Computed values

DFT (r2SCAN) predicts that a Ga atom (neighbours O at 1.80, 1.85 and 1.86 Å; nearest metal Zn at 2.81 Å; 1.59 Å from the defect) with the most spin in its sphere at an O vacancy holding one H (charge 0; as H on metal; the missing O was bonded to 2 Ga and 1 Zn; nearest metals Ga at 1.6 Å, Zn at 2.1 Å, Ga at 2.3 Å, Ga at 3.1 Å and Zn at 3.1 Å) in amorphous InGaZnO_x (In/Ga/Zn molar ratio 1/2/1) (remark: not checked against measurements; a learned potential made the glass; this method's Ga and In couplings were 30 to 70% too small in two measured radicals; the isotropic part lacks core polarization; this form is never the stable one in HSE06) has an A_iso(⁶⁹Ga) of 1445 MHz, a principal hyperfine parameter Aii(⁶⁹Ga), smallest by absolute value of 1372 MHz, a gallium-69 principal hyperfine parameter A of intermediate magnitude of 1375 MHz and a largest-magnitude principal value of the ⁶⁹Ga hyperfine tensor of 1588 MHz. optB88-vdW//rev-vdW-DF2 predicts that CHCCHCCHCHO adsorbed on the Ru(0001) surface (remark: the same calculation in rev-vdW-DF2 missed its lab check on binding energies) has a harmonic free energy of adsorption at 10 Pa and 200 °C of -4.37 eV, a harmonic free energy of adsorption at 10 Pa and 300 °C of -4.02 eV and a harmonic free energy of adsorption at 10 Pa and 400 °C of -3.67 eV. optB88-vdW//r²SCAN+rVV10 gives the reaction O-H* + Hf(NMe2)4 → O-Hf(NMe2)3* + HNMe2 (Hf(NMe2)4 = tetrakis(dimethylamido)hafnium) at a full inhibitor layer of trimethoxy(propyl)silane (bound by Si(nPr)(OMe)3 + H* → SiC5H13O2* + CH4O; 2.5 per nm²), less one molecule per cell, on a-HfO₂ with an OH site density of 6.7 sites/nm² (A = 1.19 nm² per cell) (remark: not checked against measurements; one patch of a glass that a learned potential made; the top may be a constrained point on the way into the layer) a transition-state energy referenced to the reactants at infinite separation of -0.57 eV and a change in transition-state energy due to the inhibitor (inhibited − uninhibited, most favorable site on each) of 1.44 eV. HSE06 on r²SCAN geometries gives an O atom (neighbours Ga at 1.82 Å (which has 3 O), Zn at 1.96 Å (4 O), In at 2.19 Å (5 O); 1.95 Å from the defect) at an O vacancy (charge +1; the missing O was bonded to 3 Ga; nearest metals Ga at 1.9 Å, Ga at 1.9 Å, Ga at 2.2 Å, Ga at 2.9 Å and Zn at 3.4 Å) in amorphous InGaZnO₄ generated with a cooling rate of 3 K/ps (remark: not checked against measurements; a learned potential made the glass; this form is never the stable one in HSE06) a ¹⁷O Fermi contact term of -30.0 MHz, a smallest-magnitude ¹⁷O A-tensor principal component of -16.3 MHz, a principal ¹⁷O hyperfine coupling constant of intermediate magnitude of -16.9 MHz and a largest-magnitude principal value of the ¹⁷O hyperfine tensor of -56.7 MHz. ωB97M-V/SMD//B3LYP-D4 predicts that the first transition state in the aqueous oxidation of the Si-H bond of Si(SiH3)3-H (a cluster model of silicon) by H2O2 (3 further explicit waters, etchant at 1 mol/L, multistep oxidation; at this point: Si-O forms and 2 H transfers) has a bond order (Wiberg) of the Si–H linkage to the departing fragment of 0.90, a central Si atomic charge (IAO) of 0.22 e, a partial charge on the leaving hydrogen from intrinsic atomic orbital analysis of -0.14 e and a bond order (Wiberg) of the nascent Si–O bond of 0.23. optB88-vdW//rev-vdW-DF2 predicts that the reaction Ru(CH3CH(CH2)CH3)F4* + H* → RuF4* + CH3CH(CH3)CH3* on Al-terminated RuAl(100) (remark: this method puts whole depositions too far uphill) has a ΔE of reaction with adsorbates at infinite separation of -0.35 eV. PBE0-D3(BJ)//ωB97X-D3(BJ) predicts that dissociative electron attachment to gas-phase NFBr₂ giving NFBr⁻ (a weakly bound complex of fragments) + Br (remark: not checked against measurements) has a thermochemical onset at 0 K of -0.81 eV. LAK + Boltzmann transport with a constant mean free path predicts that MgGa₂ in P6₃/mmc, hexagonal (r2SCAN-optimized geometry) (remark: not checked against measurements) has a transverse orbital magnetoresistance Δρ/ρ at Bλ = 100 T nm (averaged over three axes) of 2.0 %, a transverse orbital magnetoresistance Δρ/ρ at Bλ = 1000 T nm (averaged over three axes) of 57 %, an orbital LMR at B × MFP = 100 T nm (mean of three axes) of 0.61 % and an orbital LMR at B × MFP = 1000 T nm (mean of three axes) of 11 %. DD-PBE0 on HSE06 geometries gives the Hᵢ–C_N center in β-silicon nitride (defect charge -1, S = 1/2, N position (3 × Si, d_avg = 1.74 Å), ~Cs point symmetry) (remark: this charge is never the stable one) a net spin magnetization summed over all C sites of 0.02 electrons, a net spin magnetization summed over all H sites of 0.01 electrons, a net spin magnetization summed over all N sites of 0.35 electrons and a net spin magnetization summed over all Si sites of 0.62 electrons. one-shot HSE06 on r²SCAN+rVV10 orbitals and geometries gives a free-standing (001) slab of polar orthorhombic (Pca21) Hf₀.₅Zr₀.₅O₂ with 6 cation layers (polar c axis, alternating Hf and Zr planes, 2 NH₃ adsorbed on each surface per 26 Å² cell, surfaces labeled by the as-cut polarization) (remark: not checked against measurements; the film left that phase as it relaxed, and what it became depends on the search; sensitive to the arrangement of H; the k-mesh can miss a band edge) an ionization potential E_vac − E_VBM at the positively polarized surface of 4.50 eV and an ionization energy (IE) at the face with negative polarization charge of 5.67 eV. r²SCAN+rVV10 gives the etch step (*O)3Si(OH) + HI(g) → (*O)3SiI + H2O(g) (HI replacing OH) on α-cristobalite SiO2(101) with 4.9 single silanols per nm² (1.63 nm² cell) a ΔZPE of activation from the adsorbed state of 0.11 eV, a zero-point energy correction to the transition-state energy, relative to the separated reactants of 0.15 eV, a zero-point energy change upon adsorption prior to reaction of 0.04 eV and a ZPE correction to the reaction energy (separated reactants → separated products) of 0.06 eV. RPBE//rev-vdW-DF2 gives an adlayer of C atoms on Mo/Si-terminated t-MoSi₂(110) (in-plane cell area 1.25 nm²) (remark: not checked against measurements; the surface itself rearranges; lies above a mixture of thinner and denser layers in rev-vdW-DF2; may be far too high, as forms that rebuild the surface were set aside) an adlayer formation energy per adsorbate at 8.0/nm², with gaseous CH₄ and H₂ as reference states of 2.86 eV. ωB97M-V//r²SCAN+rVV10 predicts that CH4 adsorbed on a free monolayer of MoS2, with one top S in 16 missing (coverage 0.72 per nm², intact) (remark: not checked against measurements) has an adsorbate binding energy Eb (more negative = stronger binding) of -0.21 eV. scalar-relativistic ωB97M-V gives a pair of neutral Ag and La atoms in vacuum (lowest electronic state found, classical scattering, repulsive part of the potential, vs. center-of-mass energy) (remark: not checked against measurements) a transport cross-section σtr at E = 100 eV of 5.29 Å², a transport cross-section σtr at E = 300 eV of 3.49 Å², a transport cross-section σtr at E = 1000 eV of 2.03 Å² and a transport cross-section σtr at E = 3000 eV of 1.10 Å². ωB97M-V//ωB97X-D3(BJ) predicts that the gas-phase dissociative electron attachment e⁻ + SiMe2(NCO) → SiMe(NCO)⁻ + CH3 (remark: not checked against measurements) has a thermochemical onset at 0 K of 1.55 eV. DFT (r2SCAN) predicts that S on Si's site in diamond cubic Si in Fd-3m (net spin 1 μB at charge +1 and 0 μB at charge 0) (remark: from an extrapolated curve; such barriers missed their lab check, and real ones can be far lower) has a ΔEb for electron capture, q = +1 (classical, from potential energy curves along the configuration coordinate) of 0.73 eV. ωB97M-V//ωB97X-D3(BJ) gives gaseous Rh(thd)(CO) (name: carbonyl(2,2,6,6-tetramethyl-3,5-heptanedionato)rhodium) a Rh 4d contribution to the orbital occupied by the extra electron at the optimized anion geometry of 52 %, a Rh 5s contribution to the orbital occupied by the extra electron at the optimized anion geometry of 31 %, an O 2p contribution to the orbital occupied by the extra electron at the optimized anion geometry of 6 %, a C 2p contribution to the orbital occupied by the extra electron at the optimized anion geometry of 4 % and an RMS radius of the excess-electron orbital in the relaxed anion of 1.6 Å. DFT (r2SCAN) gives an O atom (bonded to 1 In and 3 Zn; 3.57 Å from the defect) at interstitial H (charge -1; as a hydroxyl; nearest metals Zn at 2.3 Å, Zn at 2.4 Å, Zn at 2.5 Å, In at 2.5 Å and Zn at 2.7 Å) in amorphous InGaZnO_x (In/Ga/Zn molar ratio 2/1/3) (remark: not checked against measurements; a learned potential made the glass; it may ionize in a larger cell; metals trap two of the electrons, and in HSE06 such forms are almost never as stable as charge +1; includes a lasting rearrangement of the glass; without the cell's charged background, about 0.2 eV higher per unit of positive charge; with the core hole its sign may differ) an initial-state O 1s binding energy relative to the average for oxygen in the defect-free film of 0.20 eV and an initial-state O 1s core-level binding energy shift relative to the same atom in the defect-free structure of -0.37 eV. DFT (r2SCAN) predicts that wurtzite GaN co-doped with Mg (16.7% of cation sites) and Nb (8.33% of cation sites) (relaxed lattice parameters and positions (zero stress), one Ga₃₆Mg₈Nb₄N₄₈ SQS, no configurational averaging) (remark: the same calculation in r2SCAN+rVV10 missed its lab check) has a high-frequency relative permittivity ε∞ perpendicular to c of 5.61 and a high-frequency dielectric constant parallel to the c axis of 5.77. DFT (r2SCAN) gives the 12 O atoms (those within 4 Å of the defect) at an O vacancy (charge +2; the missing O was bonded to 2 In, 1 Ga and 1 Zn; nearest metals Zn at 1.8 Å, Ga at 2.5 Å, In at 2.6 Å, In at 2.7 Å and Zn at 3.5 Å) in amorphous In-Ga-Zn oxide (In:Ga:Zn = 4:2:3) (remark: not checked against measurements; a learned potential made the glass; the structure isn't a minimum in HSE06; without the cell's charged background, about 0.2 eV higher per unit of positive charge) an average initial-state O 1s BE shift vs. the same atoms in the defect-free cell of 0.06 eV. DFT (r2SCAN) gives Al- and Ta-codoped o-Hf₀.₅Zr₀.₅O₂ (Pca2₁), Al at 12.5% and Ta at 12.5% of the cation sublattice (fully relaxed, one Hf₁₂Zr₁₂Al₄Ta₄O₆₄ special quasirandom structure (SQS), single-domain, x_1 along the long axis and x_3 along P, with P referenced to fluorite) (remark: not checked against measurements; the polar phase is strongly distorted) a stiffness coefficient C11 of 73 GPa, a stiffness coefficient C22 of 344 GPa, a stiffness coefficient C33 of 318 GPa, a stiffness coefficient C23 of 114 GPa, a stiffness coefficient C13 of -9 GPa and a stiffness coefficient C12 of 60 GPa. r²SCAN+rVV10 gives SrTiO₃ perovskite (1 Al replacing Ti, 1 H interstitial, 8-f.u. cell) (stress-free P1 cell, most stable ordering found, pseudocubic frame with a ≤ b ≤ c) (remark: not checked against measurements; the cell is polar, so this may be a frozen ferroelectric's response; omits the quantum motion that keeps real SrTiO3 non-polar; includes local shifts around the defects) an ionic polarization calculated from formal charges of 9.5 μC/cm2. ωB97X-D3(BJ) predicts that gaseous MoEt⁺ (quintet, rearranged, cation of: ethylmolybdenum) has a distance between the closest pair of molybdenum and carbon atoms of 2.066 Å. scalar-relativistic LDA predicts that a pair of neutral He and Rb atoms in vacuum (head-on impact, CM-frame energies, lowest electronic state obtained) (remark: not checked against measurements) has a distance of closest approach at 1 eV of 1.904 Å, a distance of closest approach at 3 eV of 1.608 Å, a distance of closest approach at 10 eV of 1.269 Å, a distance of closest approach at 30 eV of 0.943 Å, a distance of closest approach at 100 eV of 0.639 Å and a distance of closest approach at 300 eV of 0.4282 Å.